{"formula": "Ti2AlC", "sg": "#194", "case": "vacancy-mediated Cd diffusion, Al-site substitutional–vacancy pair, vacancy also on the Al site", "xc": "DFT (r2SCAN)", "magnetic moment of Cd at the transition state [Bohr magnetons]": 0, "defect relaxation volume in the saddle-point configuration [Å^3]": 6.3, "minimum Cd-Ti distance at the transition state [angstrom]": 2.91, "minimum Cd-Al distance at the transition state [angstrom]": 3.00}